DFT results

## trigonal CdAsP in P3m1
DFT (PBEsol) results
average volume per atom: 19.6 Å³/atom

## cubic TiPdCoGa in F-43m
HSE06 hybrid DFT results
average volume per atom: 14.0 Å³/atom